When Al1 Cu2 Ti1 (P4mm, No. 99) is calculated with DFT-PBEsol, the electronic density of states near the Fermi level (within about 0.2 eV) is 0.627 states/eV per atom, the mean magnitude of the group velocity on the Fermi surface is 3.760 10⁵ m/s, the VRH shear modulus G is 45.66 GPa, the VRH-averaged elastic modulus E is 123.5 GPa, the C11 is 166.8 GPa and the C12 is 122.4 GPa.
When AlB2-type ScB$_2$ (-1.6% biaxial strain in the (10-10) plane) is calculated with DFT-r2SCAN, the electronic density of states near the Fermi level (within about 0.2 eV) is 0.272 states/eV per atom, the mean magnitude of the group velocity on the Fermi surface is 6.388 10⁵ m/s, the direction-averaged ω$_p$ is 5.618 eV, the orientationally averaged ρλ figure of merit is 10.61 10⁻¹⁶ Ω m², the strain energy per atom is 8.501 meV per atom and the ⟨σ$_∥$⟩ (tension positive) is -8.721 GPa.
When Ir1 Ru5 (P$\bar{6}$m2, No. 187) is calculated with DFT (LDA), the electronic density of states near the Fermi level (within about 0.2 eV) is 0.794 states/eV per atom.
We ran DFT-PBEsol on Na1 S2 Ti1 (R$\bar{3}$m, No. 166) and found that its electronic density of states near the Fermi level (within about 0.2 eV) is 0.622 states/eV per atom, its mean magnitude of the group velocity on the Fermi surface is 3.092 10⁵ m/s, its VRH shear modulus G is 42.22 GPa, its VRH-averaged elastic modulus E is 104.9 GPa, its C11 is 136.6 GPa and its C12 is 32.74 GPa.
We ran RPBE on purple plague (AuAl$_2$) and found that its electronic density of states near the Fermi level (within about 0.2 eV) is 0.299 states/eV per atom and its mean magnitude of the group velocity on the Fermi surface is 11.01 10⁵ m/s.
When Ca1 Pb3 (Pm$\bar{3}$m, No. 221) is calculated with PBE+D3(BJ) (remark: doubtful), the electronic density of states near the Fermi level (within about 0.2 eV) is 0.375 states/eV per atom and the mean magnitude of the group velocity on the Fermi surface is 5.521 10⁵ m/s.
We ran DFT-r2SCAN on L12 PdCu3 (Pm-3m) (+1.6% biaxial strain in the (001) plane) and found that its electronic density of states near the Fermi level (within about 0.2 eV) is 0.351 states/eV per atom, its direction-averaged ω$_p$ is 7.133 eV, its unscreened plasma energy in the basal plane is 7.038 eV, its Drude ħω_p (c-axis component) is 7.318 eV, its orientationally averaged ρλ figure of merit is 8.427 10⁻¹⁶ Ω m² and its in-plane ρλ product is 8.617 10⁻¹⁶ Ω m².
When NbMo (P21/m) is calculated with RPBE, the electronic density of states near the Fermi level (within about 0.2 eV) is 0.627 states/eV per atom and the mean magnitude of the group velocity on the Fermi surface is 6.477 10⁵ m/s.
We ran DFT-PBEsol on body-centered cubic K (+2% uniaxial strain along [110], other dimensions held) and found that its electronic density of states near the Fermi level (within about 0.2 eV) is 0.742 states/eV per atom, its mean magnitude of the group velocity on the Fermi surface is 8.339 10⁵ m/s, its direction-averaged ω$_p$ is 4.186 eV, its orientationally averaged ρλ figure of merit is 22.17 10⁻¹⁶ Ω m², its strain energy per atom is 0.485 meV per atom and its σ (uniaxial, tension positive) is 0.116 GPa. In experiments on unstrained K (Im-3m), the plasma energy is 3.84 eV (300 K, extrapolated from infrared, Drude fit from infrared).
We ran DFT-PBEsol on NbSiAs (P4/nmm) and found that its electronic density of states near the Fermi level (within about 0.2 eV) is 0.226 states/eV per atom, its direction-averaged ω$_p$ is 2.051 eV, its unscreened plasma energy in the basal plane is 2.126 eV, its Drude ħω_p (c-axis component) is 1.892 eV, its orientationally averaged ρλ figure of merit is 48.79 10⁻¹⁶ Ω m² and its in-plane ρλ product is 44.36 10⁻¹⁶ Ω m².
When bcc Ba is calculated with DFT-PBEsol, the electronic density of states near the Fermi level (within about 0.2 eV) is 1.239 states/eV per atom, the mean magnitude of the group velocity on the Fermi surface is 3.775 10⁵ m/s, the direction-averaged ω$_p$ is 3.032 eV and the orientationally averaged ρλ figure of merit is 22.72 10⁻¹⁶ Ω m².
We ran DFT-PBE on Hf2CB (R-3m) and found that its electronic density of states near the Fermi level (within about 0.2 eV) is 0.387 states/eV per atom and its mean magnitude of the group velocity on the Fermi surface is 5.878 10⁵ m/s.
We ran DFT-PBEsol on Heusler MgNi$_2$In and found that its electronic density of states near the Fermi level (within about 0.2 eV) is 0.588 states/eV per atom, its mean magnitude of the group velocity on the Fermi surface is 5.720 10⁵ m/s, its VRH shear modulus G is 44.03 GPa, its VRH-averaged elastic modulus E is 117.9 GPa, its C11 is 141.3 GPa and its C12 is 112.5 GPa.
We ran DFT-r2SCAN on Ir1 Ru1 Si2 (P4/mmm, No. 123) and found that its electronic density of states near the Fermi level (within about 0.2 eV) is 0.597 states/eV per atom and its mean magnitude of the group velocity on the Fermi surface is 3.793 10⁵ m/s.
When B1 LaS (+3% biaxial strain in the (001) plane) is calculated with RPBE, the electronic density of states near the Fermi level (within about 0.2 eV) is 0.661 states/eV per atom, the mean magnitude of the group velocity on the Fermi surface is 6.168 10⁵ m/s, the direction-averaged ω$_p$ is 5.286 eV, the unscreened plasma energy in the basal plane is 5.155 eV, the Drude ħω_p (c-axis component) is 5.540 eV and the orientationally averaged ρλ figure of merit is 12.14 10⁻¹⁶ Ω m².
When Al2 Si2 Y1 (P$\bar{3}$m1, No. 164) is calculated with vdW-DF-C09, the electronic density of states near the Fermi level (within about 0.2 eV) is 0.328 states/eV per atom.
We ran DFT (LDA) on Ag1 Li2 Pb1 (F$\bar{4}$3m, No. 216) and found that its electronic density of states near the Fermi level (within about 0.2 eV) is 0.256 states/eV per atom and its mean magnitude of the group velocity on the Fermi surface is 10.46 10⁵ m/s.
When AlB2-type YB$_2$ (P6/mmm, No. 191) (at 3 GPa) is calculated with DFT-PBEsol, the electronic density of states near the Fermi level (within about 0.2 eV) is 0.330 states/eV per atom, the mean magnitude of the group velocity on the Fermi surface is 5.985 10⁵ m/s, the direction-averaged ω$_p$ is 5.316 eV, the unscreened plasma energy in the basal plane is 5.543 eV, the Drude ħω_p (c-axis component) is 4.829 eV and the orientationally averaged ρλ figure of merit is 11.08 10⁻¹⁶ Ω m².
We ran optB88-vdW on full-Heusler LiIrGa$_2$ (at 12 GPa) and found that its electronic density of states near the Fermi level (within about 0.2 eV) is 0.353 states/eV per atom and its mean magnitude of the group velocity on the Fermi surface is 8.664 10⁵ m/s.
We ran DFT-PBEsol on N2 Ti1 Zr1 (P$\bar{6}$m2, No. 187) (on the lattice of ZrMoN2) and found that its electronic density of states near the Fermi level (within about 0.2 eV) is 0.401 states/eV per atom, its mean magnitude of the group velocity on the Fermi surface is 3.969 10⁵ m/s, its direction-averaged ω$_p$ is 4.569 eV, its unscreened plasma energy in the basal plane is 3.938 eV, its Drude ħω_p (c-axis component) is 5.624 eV and its orientationally averaged ρλ figure of merit is 11.48 10⁻¹⁶ Ω m².
When TiWN (P3m1) is calculated with DFT (LDA), the electronic density of states near the Fermi level (within about 0.2 eV) is 0.395 states/eV per atom and the mean magnitude of the group velocity on the Fermi surface is 5.487 10⁵ m/s.
We ran DFT-r2SCAN on C2 N1 Ta1 Ti2 (P$\bar{3}$m1, No. 164) and found that its electronic density of states near the Fermi level (within about 0.2 eV) is 0.333 states/eV per atom.
When Al4 Sr1 (I4/mmm, No. 139) (on the lattice of SrGa4) is calculated with WC, the electronic density of states near the Fermi level (within about 0.2 eV) is 0.263 states/eV per atom.
We ran PBE+D3 on B1 Be2 (Fm$\bar{3}$m, No. 225) (on the lattice of Be2C) and found that its electronic density of states near the Fermi level (within about 0.2 eV) is 0.216 states/eV per atom and its mean magnitude of the group velocity on the Fermi surface is 10.37 10⁵ m/s.